{"compound": "Al4PN3", "space_group": "Pm-3m", "method": "HSE06", "remark": "doubtful: it includes the strain energy of another functional's geometry", "formation energy referenced to the Fm-3m phases of AlN and AlP [meV atom⁻¹]": 593.3}